Simulation summary

Q: What does transition-state theory on rev-vdW-DF2//r²SCAN+rVV10 give for the reaction [S]* + HfCp(NMe2)3 → NMe2* + [S]Hf(C5H5)(NMe2)2* (HfCp(NMe2)3 = (cyclopentadienyl)tris(dimethylamido)hafnium) at a full inhibitor layer of butanethiol (bound by BuSH → C4H9* + S* + ½ H2; 2.7 per nm²) on bare W(110) (1.48 nm² cell, gas at 10 Pa) (remark: not checked against measurements; from a constrained structure, not a true saddle; with estimated vibrations)?
A: The log10 of the rate constant from the adsorbed state in s⁻¹ at 250 °C is -11.5.